According to DFT-PBEsol, CaMgPt3O8 (R3m, #160) has a calculated band gap of 1.4 eV.
According to WC, Al2AsSb (P3m1, #156) has a volume of 26 Å³/atom.
At the DFT-PBE level, Ge2STe (Cm, #8) (under biaxial strain of -2% in the (001) plane) shows a volume of 25 Å³/atom.
At the DFT-PBEsol level, vacancy-ordered double perovskite Cs2TeCl6 (Fm-3m) (+1% biaxial strain in the (001) plane) shows an energy relative to the unstrained cell of 0.194 meV/atom and a mean in-plane stress, positive in tension of 0.168 GPa.